palladium by DFT-PBEsol (remark: doubtful) → near-Fermi-level density of states (DOS, window half-width ≈ 0.4 eV) 1.626 states/eV per atom
trigonal Ta4CN (space group P-3m1), neutral vacancy on the carbon sublattice (V_C), 24-atom simulation cell by SCAN → near-Fermi-level density of states (DOS, window half-width ≈ 0.4 eV) 0.442 states/eV per atom
MoSi (space group P213) by DFT (r2SCAN) (remark: doubtful: the average over energy may be far from the value at the Fermi level itself, and can even change the other way) → near-Fermi-level density of states (DOS, window half-width ≈ 0.4 eV) 0.607 states/eV per atom
MnTe (space group P-3m1), neutral Mn interstitial, 36-atom cell by DFT-PBEsol → near-Fermi-level density of states (DOS, window half-width ≈ 0.4 eV) 0.513 states/eV per atom, spin polarization near the Fermi level -3.30 %, cell spin magnetic moment 2.546 Bohr magnetons, maximum site-projected spin moment 3.775 Bohr magnetons
hexagonal NbMoS4 (space group P-6m2), neutral sulfur on the niobium site (S_Nb), biaxial ε_∥ = +3% on (0001), 24 atoms/cell by DFT (r2SCAN) → near-Fermi-level density of states (DOS, window half-width ≈ 0.4 eV) 0.192 states/eV per atom
HFeO2 (space group Pmn21) by DFT (r2SCAN) → near-Fermi-level density of states (DOS, window half-width ≈ 0.4 eV) 0.073 states/eV per atom, spin polarization near the Fermi level -54.28 %, maximum site-projected spin moment 3.948 Bohr magnetons [experimental value: HFeO2 (α (goethite), Pnma): ordered moment = 4 μB (for Fe)]
RuNiAl6 (space group P-6m2), neutral Ni-on-Al antisite (next to 7 Al, 1 Ni and 3 Ru), 32-atom cell by DFT (LDA) → near-Fermi-level density of states (DOS, window half-width ≈ 0.4 eV) 0.252 states/eV per atom
Ti2CGe MAX phase (space group P63/mmc) by DFT-PBEsol → near-Fermi-level density of states (DOS, window half-width ≈ 0.4 eV) 0.398 states/eV per atom
tetragonal Pt5CdAs (space group P4/mmm), neutral cadmium on the arsenic site (Cd_As), 28-atom simulation cell by RPBE (remark: doubtful) → near-Fermi-level density of states (DOS, window half-width ≈ 0.4 eV) 0.598 states/eV per atom
tetragonal VTaC2 (space group P4/mmm), neutral vacancy on the vanadium sublattice (v_V), 32-atom simulation cell by DFT-PBE → near-Fermi-level density of states (DOS, window half-width ≈ 0.4 eV) 0.449 states/eV per atom
hexagonal Mg2WB6 (space group P6/mmm), cadmium replacing magnesium (Cd_Mg), substitution level 1/8 by DFT-PBEsol → near-Fermi-level density of states (DOS, window half-width ≈ 0.4 eV) 0.227 states/eV per atom
orthorhombic W2Mo3Si3 (space group Ibam), bismuth replacing silicon (Bi_Si) (next to 4 Mo, 2 Si and 4 W), dopant: Bi, 8.33% by DFT (r2SCAN) → near-Fermi-level density of states (DOS, window half-width ≈ 0.4 eV) 0.579 states/eV per atom
hexagonal Cu2Cd5 (space group P6_3/mmc), neutral interstitial hydrogen (H_i), 28-atom simulation cell by DFT-PBE → near-Fermi-level density of states (DOS, window half-width ≈ 0.4 eV) 0.238 states/eV per atom
trigonal Y2CH2 (space group P-3m1), nitrogen replacing carbon (N_C), substitution level 1/6 by SCAN → near-Fermi-level density of states (DOS, window half-width ≈ 0.4 eV) 0.142 states/eV per atom
trigonal WMoAl10 (space group P312), silicon replacing aluminum (Si_Al) (site 4 of 5), substitution level 1/30 by DFT-PBEsol → near-Fermi-level density of states (DOS, window half-width ≈ 0.4 eV) 0.213 states/eV per atom
trigonal Ga3PAsSb (space group P3m1), tellurium replacing antimony (Te_Sb), dopant: Te, 11.1% by DFT-PBEsol (remark: doubtful) → near-Fermi-level density of states (DOS, window half-width ≈ 0.4 eV) 0.082 states/eV per atom
B2 AuZn, aluminum replacing zinc (Al_Zn), substitution level 1/16 by DFT-PBE → near-Fermi-level density of states (DOS, window half-width ≈ 0.4 eV) 0.240 states/eV per atom
trigonal Ga3AlN2As2 (space group P3m1), neutral arsenic self-interstitial (As_i), 32-atom simulation cell by vdW-DF-C09 → near-Fermi-level density of states (DOS, window half-width ≈ 0.4 eV) 0.174 states/eV per atom
tetragonal Pt2CdZn (space group P4/mmm), tin replacing cadmium (Sn_Cd), substitution level 1/8 by DFT (LDA) → near-Fermi-level density of states (DOS, window half-width ≈ 0.4 eV) 0.221 states/eV per atom
C14 Be2Cr, neutral interstitial boron (B_i), 36-atom simulation cell by vdW-DF-cx (remark: doubtful) → near-Fermi-level density of states (DOS, window half-width ≈ 0.4 eV) 0.359 states/eV per atom
cubic Ta5AuS (space group F-43m), neutral sulfur self-interstitial (S_i), 28-atom simulation cell by DFT-PBE → near-Fermi-level density of states (DOS, window half-width ≈ 0.4 eV) 0.582 states/eV per atom
cubic Ag7AuZn8 (space group Pm-3m) by DFT-PBE (remark: doubtful) → near-Fermi-level density of states (DOS, window half-width ≈ 0.4 eV) 0.239 states/eV per atom
cubic ErYFe4 (space group F-43m), lutetium replacing erbium (Lu_Er), substitution level 1/4 by DFT-PBE → near-Fermi-level density of states (DOS, window half-width ≈ 0.4 eV) 1.473 states/eV per atom, spin polarization near the Fermi level -44.63 %, cell spin magnetic moment 33.95 Bohr magnetons, maximum site-projected spin moment 2.447 Bohr magnetons
trigonal hafnium ditelluride (space group P-3m1), neutral interstitial lithium (Li_i), biaxial ε_∥ = +1.2% on (0001), 27 atoms/cell by PBE+D3(BJ) → near-Fermi-level density of states (DOS, window half-width ≈ 0.4 eV) 0.288 states/eV per atom